First-principles data

## trigonal SrLi2SiO4 (No. 152)
r2SCAN shifted to the HSE06 gap results
absorption threshold for vertical transitions at α = 1 μm⁻¹: 6.93 eV
calculated energy difference ΔE (absorption onset minus band gap): 0.45 eV
absorption threshold for vertical transitions at α = 10 μm⁻¹: 7.53 eV
direct absorption coefficient at 589 nm: 0.00 per μm
ideal solar cell efficiency for a 0.5 μm thick absorber with direct absorption only: 0.0 %

## monoclinic Zr6C5O (No. 12)
r2SCAN results
R(450 nm): 34 %
R(550 nm): 32 %
R(633 nm): 29 %
R(650 nm): 29 %